compound	symmetry	case	functional	maximum long-time d-shell magnetic moment in the paramagnetic phase [Bohr magnetons]	largest instantaneous d-electron local moment [Bohr magnetons]
TiCrAl6	P4/mmm	point defect v_Ti^{0}, 32-atom supercell	PBEsol+DMFT	1.918	2.656